- cubic GaAs, (B_{Ga} + H_{i}) complex, charge -1, atom: As with 3 Ga at 2.41 to 2.42 Å, 2.2 Å from the defect: r2SCAN ΔSCF (remark: such values missed their lab check; one k-point can split like atoms by about 0.3 eV) change in arsenic 3d binding energy from its perfect-crystal value -0.93 eV, initial-state contribution to the As 3d core-level shift relative to the perfect crystal -0.94 eV, final-state contribution to the As 3d core-level shift relative to the perfect crystal 0.01 eV